{"formula": "CaHgF4", "sg": "P4/mmm", "xc": "PET-MAD-S 1.6 (machine-learned potential)", "mixing energy relative to CaF2 and HgF2 in the Fm-3m structure [meV/atom]": -5.321}